Simulation summary

* magnesium zirconium nitride (MgZr2N) [R-3m]: r2SCAN meta-GGA rigidity modulus 41 GPa, Young's modulus of elasticity 107 GPa